Simulation summary

## amorphous SiO2 with 4.1 OH per nm², reaction O-H* + Ru(EtCp)2 → O-Ru(EtCp)* + EtCpH (Ru(EtCp)2 = bis(ethylcyclopentadienyl)ruthenium) at a full inhibitor layer of bis(dimethylamino)dimethylsilane (bound by SiMe2(NMe2)2 + H* → SiC4H12N* + C2H7N; 2.1 per nm²), less one molecule per cell,, 1.45 nm² cell, gas at 10 Pa
transition-state theory on rev-vdW-DF2//r2SCAN+rVV10 results
remark: not checked against measurements; one patch of a glass that a learned potential made; the reference layer relaxed to a lower form; the slab has a lower form; with estimated vibrations
log10 of the rate coefficient for desorption of the gaseous product in s⁻¹ at 250 °C: 7.8
log10 of the reactive sticking coefficient at 250 °C: -21.1

## Cl-covered m-HfO$_{2}$($\bar{1}$11) (terminal: 2.3 nm⁻², bridging: 6.9 nm⁻²), reaction Cl* + MoF6 → F* + MoF5Cl, 1.31 nm² supercell, gas pressure 10 Pa
transition-state theory on optB88-vdW//r2SCAN+rVV10 results
remark: not checked against measurements; includes the strain of a crowded layer
log10 of the rate coefficient for desorption of the gaseous product in s⁻¹ at 250 °C: 13.0